Computed values

compound	symmetry	system	method	remark	substitutional energy [eV]
Rb2KCoH6	Fm-3m	substitutional Ca impurity at the Rb site, 1 out of 8	PET-OMAD-S (machine-learned potential)	-	-0.59
HfTiMoSi6	P2	substitutional Sc impurity at the Ti site, 1 out of 4	r2SCAN+SOC	doubtful: it includes the strain energy of another functional's geometry	0.71